Simulation summary

rhombohedral AuPt (R3̄m) / r2SCAN / N(EF) including spin-orbit coupling 0.51 per eV per atom